DFT results

## hydroxylated α-Al₂O₃(0001) slab carrying 15.3 bridging OH groups per square nanometre, reaction O-H* + NbF5 → O-NbF4* + HF (first ligand exchange), cell area 1.37 nm²
transition-state theory on RPBE//r²SCAN+rVV10 results
remark: r2SCAN+rVV10 missed its lab check on barriers; other bonds change too
log10 of the rate constant of crossing the barrier in s⁻¹ (from the adsorbed state, 100 °C): -1.4
log10 of the rate constant of crossing the barrier in s⁻¹ (from the adsorbed state, 200 °C): 1.4
log10 of the rate constant of crossing the barrier in s⁻¹ (from the adsorbed state, 300 °C): 3.2
log10 of the rate constant of crossing the barrier in s⁻¹ (from the adsorbed state, 400 °C): 4.4